Relaxed structures from a DFT study of atomic H adsorbed on Ru/Si-terminated CsCl-type RuSi(110) precovered with 8.2 CH3 per nm²

They can include metastable forms and reference structures, such as a clean host or a free molecule. Learned potentials proposed many of the starting structures, and made any amorphous part.

A slab (C8H25Ru32Si32), relaxed in rev-vdW-DF2 with the first 32 atoms held:
97
Lattice="10.1525 0 0 -3.3842 9.5719 0 0 0 22.5" pbc="T T F"
Ru 0.846 1.196 6
Si 3.384 1.196 6
Ru 5.922 1.196 6
Si 8.46 1.196 6
Si 0 3.59 6
Ru 2.538 3.59 6
Si 5.076 3.59 6
Ru 7.614 3.59 6
Ru -0.846 5.982 6
Si 1.692 5.982 6
Ru 4.23 5.982 6
Si 6.768 5.982 6
Si -1.692 8.375 6
Ru 0.846 8.375 6
Si 3.384 8.375 6
Ru 5.922 8.375 6
Si 0 0 8.072
Ru 2.538 0 8.072
Si 5.076 0 8.072
Ru 7.614 0 8.072
Ru -0.846 2.393 8.072
Si 1.692 2.393 8.072
Ru 4.23 2.393 8.072
Si 6.768 2.393 8.072
Si -1.692 4.786 8.072
Ru 0.846 4.786 8.072
Si 3.384 4.786 8.072
Ru 5.922 4.786 8.072
Ru -2.538 7.179 8.072
Si 0 7.179 8.072
Ru 2.538 7.179 8.072
Si 5.076 7.179 8.072
Ru 5.906 1.226 9.998
Ru 0.802 8.353 10.046
Ru 0.83 1.161 10.079
Ru 2.509 3.554 10.054
Ru 7.684 3.596 10.051
Ru -0.818 5.971 10.107
Ru 4.24 6.007 10.062
Ru 5.915 8.343 10.147
Si 3.411 1.162 10.198
Si 8.413 1.222 10.235
Si 0.026 3.596 10.232
Si 5.095 3.61 10.187
Si 6.782 5.939 10.186
Si 1.746 5.994 10.248
Si -1.684 8.363 10.223
Si 3.353 8.442 10.191
Ru 7.472 0.134 12.138
Ru 5.922 4.715 12.114
Ru 2.527 7.332 12.131
Si 6.761 9.556 12.132
Ru 2.499 0.02 12.211
Ru -0.764 2.36 12.23
Ru 4.226 2.393 12.156
Si 1.758 2.5 12.194
Si 8.453 4.713 12.17
Ru 0.904 4.851 12.246
Si 5.157 7.072 12.242
Ru 7.621 7.088 12.198
Si 0.066 7.286 12.182
Si 3.366 4.687 12.893
Si 5.03 0.133 12.985
Si 6.75 2.395 12.965
H 4.104 2.363 13.766
C 4.34 7.799 13.849
H 4.449 8.913 14.023
H 3.276 7.542 14.1
C 2.173 0.11 14.368
C -0.474 2.182 14.384
C 0.671 5.138 14.402
C 7.466 6.866 14.366
H 1.11 0.095 14.625
H 0.584 2.169 14.668
H -0.394 5.164 14.666
H 6.864 5.999 14.677
H 1.132 6.076 14.738
H 4.916 7.348 14.673
H 2.615 1.032 14.765
H 9.206 1.269 14.773
C 3.733 4.867 14.774
H -1.678 6.748 14.784
H 7.021 7.774 14.791
H -0.742 8.814 14.841
C 6.697 2.767 14.857
H -0.937 3.053 14.852
H 1.132 4.301 14.937
C 1.779 9.465 14.895
H 4.816 4.945 14.953
H 7.135 3.755 15.074
H 5.656 2.772 15.199
H 1.393 8.476 15.188
H 2.817 9.543 15.241
H 3.393 3.934 15.252
H 3.228 5.707 15.267
H 4.577 0.651 15.43
H 7.258 2.024 15.44

A slab (C8H25Ru32Si32), relaxed in rev-vdW-DF2 with the first 32 atoms held:
97
Lattice="10.1525 0 0 -3.3842 9.5719 0 0 0 22.5" pbc="T T F"
Ru 0.846 1.196 6
Si 3.384 1.196 6
Ru 5.922 1.196 6
Si 8.46 1.196 6
Si 0 3.59 6
Ru 2.538 3.59 6
Si 5.076 3.59 6
Ru 7.614 3.59 6
Ru -0.846 5.982 6
Si 1.692 5.982 6
Ru 4.23 5.982 6
Si 6.768 5.982 6
Si -1.692 8.375 6
Ru 0.846 8.375 6
Si 3.384 8.375 6
Ru 5.922 8.375 6
Si 0 0 8.072
Ru 2.538 0 8.072
Si 5.076 0 8.072
Ru 7.614 0 8.072
Ru -0.846 2.393 8.072
Si 1.692 2.393 8.072
Ru 4.23 2.393 8.072
Si 6.768 2.393 8.072
Si -1.692 4.786 8.072
Ru 0.846 4.786 8.072
Si 3.384 4.786 8.072
Ru 5.922 4.786 8.072
Ru -2.538 7.179 8.072
Si 0 7.179 8.072
Ru 2.538 7.179 8.072
Si 5.076 7.179 8.072
Ru 5.939 1.166 9.998
Ru 7.657 3.611 10.046
Ru 0.862 1.232 10.079
Ru 2.546 3.621 10.147
Ru -0.874 5.993 10.107
Ru 4.22 5.958 10.062
Ru 0.776 8.368 10.051
Ru 5.951 8.411 10.054
Si 3.431 1.17 10.235
Si 8.434 1.229 10.198
Si 5.107 3.522 10.191
Si -0.009 3.601 10.223
Si 1.678 6.025 10.186
Si 6.714 5.97 10.248
Si -1.718 8.367 10.232
Si 3.365 8.354 10.187
Ru 4.373 2.256 12.139
Si 1.698 2.408 12.132
Ru 5.933 4.633 12.131
Ru 2.537 7.248 12.115
Ru 2.455 0.032 12.23
Ru -0.809 2.372 12.211
Si 8.393 4.676 12.182
Ru 0.839 4.875 12.197
Si 3.302 4.89 12.242
Ru 7.557 7.112 12.245
Si 0.007 7.251 12.17
Si 6.701 9.462 12.195
Ru 4.234 9.569 12.156
Si 5.094 7.273 12.892
Si 6.814 2.257 12.985
Si 1.711 9.568 12.966
H 7.733 0.03 13.766
C 4.119 4.162 13.847
H 4.011 3.047 14.021
H 5.183 4.421 14.099
C 2.166 0.213 14.384
C -0.485 2.282 14.368
C 0.994 5.096 14.366
C -2.362 6.828 14.402
H 0.578 2.301 14.626
H 1.107 0.229 14.668
H 3.543 4.612 14.672
H 7.329 5.89 14.738
H 1.594 5.965 14.676
H -1.298 6.803 14.666
H 2.639 1.125 14.773
H 9.227 1.359 14.764
H -0.957 3.148 14.841
H 1.439 4.189 14.792
H -0.015 5.212 14.782
C 4.727 7.094 14.772
C 6.678 2.494 14.895
H 7.327 7.664 14.935
H -0.757 8.912 14.852
C 1.762 9.19 14.857
H 3.644 7.01 14.95
H 1.326 8.201 15.07
H 5.639 2.409 15.239
H 7.058 3.484 15.192
H 5.062 8.029 15.249
H 2.802 9.186 15.202
H 5.236 6.256 15.266
H 4.582 0.358 15.442
H 7.267 1.737 15.429

A slab (C8H25Ru32Si32), relaxed in rev-vdW-DF2 with the first 32 atoms held:
97
Lattice="10.1525 0 0 -3.3842 9.5719 0 0 0 22.5" pbc="T T F"
Ru 0.846 1.196 6
Si 3.384 1.196 6
Ru 5.922 1.196 6
Si 8.46 1.196 6
Si 0 3.59 6
Ru 2.538 3.59 6
Si 5.076 3.59 6
Ru 7.614 3.59 6
Ru -0.846 5.982 6
Si 1.692 5.982 6
Ru 4.23 5.982 6
Si 6.768 5.982 6
Si -1.692 8.375 6
Ru 0.846 8.375 6
Si 3.384 8.375 6
Ru 5.922 8.375 6
Si 0 0 8.072
Ru 2.538 0 8.072
Si 5.076 0 8.072
Ru 7.614 0 8.072
Ru -0.846 2.393 8.072
Si 1.692 2.393 8.072
Ru 4.23 2.393 8.072
Si 6.768 2.393 8.072
Si -1.692 4.786 8.072
Ru 0.846 4.786 8.072
Si 3.384 4.786 8.072
Ru 5.922 4.786 8.072
Ru -2.538 7.179 8.072
Si 0 7.179 8.072
Ru 2.538 7.179 8.072
Si 5.076 7.179 8.072
Ru 5.922 1.195 9.995
Ru 0.843 1.19 10.109
Ru 2.52 3.611 10.124
Ru 7.672 3.604 10.051
Ru -0.854 5.995 10.13
Ru 5.94 8.338 10.134
Ru 0.784 8.373 10.063
Si 3.432 1.173 10.208
Si 8.402 1.226 10.219
Si 5.108 3.542 10.173
Si -0.01 3.591 10.232
Si 6.783 5.938 10.192
Si 1.703 6.005 10.182
Ru 4.234 5.973 10.165
Si -1.696 8.377 10.224
Si 3.356 8.423 10.165
Si 10.092 0.001 12.145
Ru 7.504 0.077 12.109
Ru 4.321 2.307 12.105
Ru 5.974 4.632 12.111
Si 0.145 7.187 12.105
Ru 2.516 7.33 12.105
Ru -0.822 2.364 12.241
Si 1.704 2.412 12.16
Si 8.412 4.702 12.204
Ru 0.856 4.839 12.228
Si 5.175 7.105 12.235
Ru 2.478 0.055 12.281
Si 3.286 4.835 12.251
Ru 7.588 7.12 12.268
Si 5.034 0.04 12.99
Si 6.8 2.335 12.984
H -1.119 7.977 13.039
C 4.321 7.575 13.916
C 4.115 4.444 13.962
H 5.209 4.645 14.114
H 3.232 7.354 14.091
H 4.473 8.646 14.184
H 3.944 3.391 14.264
C 2.167 0.307 14.44
C -0.554 2.253 14.406
C 0.914 5.066 14.403
C 7.448 6.919 14.445
H 1.1 0.297 14.683
H 0.506 2.287 14.67
H 3.601 5.072 14.709
H 1.473 5.964 14.705
H 6.83 6.058 14.733
H 4.848 6.995 14.691
H 2.604 1.24 14.818
H 9.165 1.333 14.818
H -0.108 5.156 14.795
C 6.628 2.573 14.892
H -1.039 3.118 14.868
H 1.383 4.188 14.863
H -1.703 6.765 14.873
H 7.023 7.831 14.884
C 1.769 9.363 14.901
H -0.745 9.037 14.955
H 5.581 2.531 15.214
H 7.035 3.555 15.182
H 1.327 8.391 15.171
H 2.807 9.374 15.256
H 4.607 0.569 15.45
H 7.178 1.806 15.453

A slab (C8H25Ru32Si32), relaxed in rev-vdW-DF2 with the first 32 atoms held:
97
Lattice="10.1525 0 0 -3.3842 9.5719 0 0 0 22.5" pbc="T T F"
Ru 0.846 1.196 6
Si 3.384 1.196 6
Ru 5.922 1.196 6
Si 8.46 1.196 6
Si 0 3.59 6
Ru 2.538 3.59 6
Si 5.076 3.59 6
Ru 7.614 3.59 6
Ru -0.846 5.982 6
Si 1.692 5.982 6
Ru 4.23 5.982 6
Si 6.768 5.982 6
Si -1.692 8.375 6
Ru 0.846 8.375 6
Si 3.384 8.375 6
Ru 5.922 8.375 6
Si 0 0 8.072
Ru 2.538 0 8.072
Si 5.076 0 8.072
Ru 7.614 0 8.072
Ru -0.846 2.393 8.072
Si 1.692 2.393 8.072
Ru 4.23 2.393 8.072
Si 6.768 2.393 8.072
Si -1.692 4.786 8.072
Ru 0.846 4.786 8.072
Si 3.384 4.786 8.072
Ru 5.922 4.786 8.072
Ru -2.538 7.179 8.072
Si 0 7.179 8.072
Ru 2.538 7.179 8.072
Si 5.076 7.179 8.072
Ru 5.93 1.206 10.008
Ru 0.796 8.367 10.04
Ru 0.851 1.185 10.099
Ru 2.509 3.626 10.114
Ru 7.684 3.586 10.067
Ru -0.845 5.98 10.098
Ru 5.913 8.358 10.146
Si 3.433 1.165 10.186
Si 8.421 1.218 10.229
Si 0.003 3.602 10.216
Si 5.092 3.553 10.179
Si 6.791 5.925 10.19
Si 1.682 6.025 10.198
Ru 4.234 5.974 10.181
Si -1.673 8.361 10.217
Si 3.35 8.426 10.16
Ru 4.231 2.332 12.102
Ru 5.974 4.617 12.125
Ru 2.486 7.364 12.095
Si -3.333 9.517 12.135
Ru 2.531 0.014 12.228
Ru 7.49 0.121 12.154
Si 1.719 2.415 12.162
Si 8.42 4.676 12.197
Ru 0.845 4.881 12.222
Si 5.222 7.085 12.204
Ru 7.629 7.089 12.211
Si 0.054 7.263 12.179
Ru -0.701 2.333 12.274
Si 3.286 4.847 12.282
Si 5.004 0.049 13.014
Si 6.494 2.35 13.037
H 8.058 1.537 13.089
C 4.365 7.67 13.836
C 4.098 4.581 14.036
H 3.293 7.398 14.043
H 4.465 8.77 14.053
H 5.204 4.734 14.153
C 2.197 0.16 14.389
C -0.395 2.262 14.441
H 3.882 3.565 14.41
C 0.923 5.125 14.392
C 7.526 6.896 14.387
H 1.131 0.183 14.634
H 0.659 2.333 14.725
H 3.628 5.295 14.731
H 1.445 6.046 14.691
H 6.934 6.025 14.704
H 4.93 7.19 14.654
H 2.663 1.062 14.806
H -0.1 5.171 14.792
H -1.609 6.773 14.784
H 7.094 7.801 14.832
H 9.352 1.331 14.864
C 6.594 2.581 14.944
H -0.927 3.115 14.874
H 1.433 4.27 14.852
H -0.752 8.848 14.863
C 1.771 9.354 14.922
H 7.076 3.543 15.176
H 1.333 8.378 15.186
H 2.815 9.358 15.258
H 7.172 1.785 15.43
H 5.59 2.59 15.387
H 4.618 0.549 15.493

A slab (C8H25Ru32Si32), relaxed in rev-vdW-DF2 with the first 32 atoms held:
97
Lattice="10.1525 0 0 -3.3842 9.5719 0 0 0 22.5" pbc="T T F"
Ru 0.846 1.196 6
Si 3.384 1.196 6
Ru 5.922 1.196 6
Si 8.46 1.196 6
Si 0 3.59 6
Ru 2.538 3.59 6
Si 5.076 3.59 6
Ru 7.614 3.59 6
Ru -0.846 5.982 6
Si 1.692 5.982 6
Ru 4.23 5.982 6
Si 6.768 5.982 6
Si -1.692 8.375 6
Ru 0.846 8.375 6
Si 3.384 8.375 6
Ru 5.922 8.375 6
Si 0 0 8.072
Ru 2.538 0 8.072
Si 5.076 0 8.072
Ru 7.614 0 8.072
Ru -0.846 2.393 8.072
Si 1.692 2.393 8.072
Ru 4.23 2.393 8.072
Si 6.768 2.393 8.072
Si -1.692 4.786 8.072
Ru 0.846 4.786 8.072
Si 3.384 4.786 8.072
Ru 5.922 4.786 8.072
Ru -2.538 7.179 8.072
Si 0 7.179 8.072
Ru 2.538 7.179 8.072
Si 5.076 7.179 8.072
Ru 5.923 1.197 9.976
Ru 0.846 1.196 10.103
Ru 2.544 3.609 10.139
Ru 7.675 3.595 10.059
Ru -0.846 5.982 10.101
Ru 0.785 8.37 10.059
Ru 5.916 8.356 10.14
Si 3.429 1.168 10.212
Si 8.416 1.225 10.213
Si 5.114 3.54 10.18
Si 0.001 3.592 10.23
Si 6.781 5.939 10.195
Si 1.68 6.025 10.196
Ru 4.23 5.982 10.177
Si -1.693 8.373 10.23
Si 3.346 8.425 10.18
Ru 7.478 0.138 12.112
Ru 4.364 2.255 12.111
Ru 5.978 4.62 12.118
Ru 2.481 7.345 12.117
Si 1.759 2.423 12.155
Si 8.432 4.718 12.179
Ru 0.851 4.863 12.22
Si 3.279 4.857 12.237
Si 5.184 7.106 12.234
Ru 7.611 7.1 12.22
Si 0.028 7.246 12.178
Si 6.702 9.543 12.154
Ru 2.459 0.038 12.259
Ru -0.767 2.355 12.259
H 5.922 1.195 12.534
Si 7.075 2.596 13.056
Si 1.385 9.368 13.056
C 4.131 4.427 13.924
C 4.331 7.553 13.915
H 5.233 4.628 14.068
H 3.232 7.344 14.065
H 3.962 3.369 14.216
H 4.493 8.617 14.197
C 2.152 0.148 14.427
C -0.462 2.246 14.427
C 0.956 5.074 14.395
C 7.505 6.89 14.395
H 1.081 0.166 14.649
H 0.609 2.229 14.65
H 3.641 5.043 14.696
H 1.528 5.964 14.696
H 6.931 6.003 14.696
H 4.829 6.953 14.695
H 2.605 1.056 14.845
H 9.238 1.337 14.844
H 1.417 4.188 14.847
H -0.062 5.176 14.796
H -1.629 6.785 14.797
H 7.048 7.779 14.847
C 6.731 2.622 14.939
H -0.891 3.121 14.923
H -0.805 8.844 14.923
C 1.726 9.34 14.94
H 5.659 2.542 15.157
H 2.797 9.419 15.161
H 7.091 3.579 15.351
H 1.364 8.384 15.351
H 4.595 0.577 15.474
H 7.246 1.813 15.473

A slab (C8H24Ru32Si32), relaxed in rev-vdW-DF2 with the first 32 atoms held:
96
Lattice="10.1525 0 0 -3.3842 9.5719 0 0 0 22.5" pbc="T T F"
Ru 0.846 1.196 6
Si 3.384 1.196 6
Ru 5.922 1.196 6
Si 8.46 1.196 6
Si 0 3.59 6
Ru 2.538 3.59 6
Si 5.076 3.59 6
Ru 7.614 3.59 6
Ru -0.846 5.982 6
Si 1.692 5.982 6
Ru 4.23 5.982 6
Si 6.768 5.982 6
Si -1.692 8.375 6
Ru 0.846 8.375 6
Si 3.384 8.375 6
Ru 5.922 8.375 6
Si 0 0 8.072
Ru 2.538 0 8.072
Si 5.076 0 8.072
Ru 7.614 0 8.072
Ru -0.846 2.393 8.072
Si 1.692 2.393 8.072
Ru 4.23 2.393 8.072
Si 6.768 2.393 8.072
Si -1.692 4.786 8.072
Ru 0.846 4.786 8.072
Si 3.384 4.786 8.072
Ru 5.922 4.786 8.072
Ru -2.538 7.179 8.072
Si 0 7.179 8.072
Ru 2.538 7.179 8.072
Si 5.076 7.179 8.072
Ru 5.919 1.197 9.996
Ru 7.671 3.596 10.046
Ru 0.791 8.367 10.048
Ru 0.848 1.197 10.095
Ru 2.52 3.627 10.128
Ru -0.848 5.983 10.097
Ru 5.943 8.34 10.124
Si 3.435 1.177 10.225
Si 8.412 1.217 10.219
Si 5.107 3.545 10.171
Si -0.012 3.595 10.229
Si 6.788 5.939 10.197
Si 1.671 6.03 10.196
Ru 4.23 5.984 10.166
Si -1.681 8.37 10.229
Si 3.357 8.423 10.173
Ru 7.523 0.073 12.107
Ru 4.333 2.327 12.114
Ru 5.979 4.628 12.101
Ru 2.49 7.339 12.107
Ru 2.494 0.044 12.238
Ru -0.796 2.347 12.238
Si 1.71 2.424 12.15
Si 8.404 4.675 12.197
Ru 0.825 4.872 12.221
Si 3.25 4.87 12.22
Si 5.198 7.101 12.24
Ru 7.63 7.098 12.222
Si 0.058 7.291 12.198
Si 6.752 9.538 12.154
Si 5.039 0.064 12.983
Si 6.823 2.342 12.987
C 4.11 4.358 13.879
C 4.345 7.507 13.936
H 3.994 3.27 14.118
H 5.192 4.612 14.061
H 3.245 7.31 14.078
H 4.518 8.56 14.243
C 2.214 0.177 14.4
C -0.499 2.207 14.399
C 0.927 5.061 14.393
C 7.531 6.906 14.394
H 1.152 0.176 14.662
H 0.565 2.195 14.654
H 3.566 4.885 14.682
H 1.511 5.938 14.708
H 6.968 6.015 14.707
H 4.838 6.878 14.697
H 2.669 1.091 14.805
H 9.191 1.298 14.807
H 1.371 4.16 14.836
H -0.092 5.172 14.791
H -1.6 6.819 14.79
H 7.065 7.794 14.839
C 6.68 2.6 14.895
H -0.95 3.084 14.871
H -0.707 8.877 14.87
C 1.813 9.386 14.89
H 5.637 2.578 15.233
H 7.108 3.577 15.167
H 1.395 8.407 15.172
H 2.86 9.415 15.217
H 4.653 0.583 15.452
H 7.226 1.831 15.457
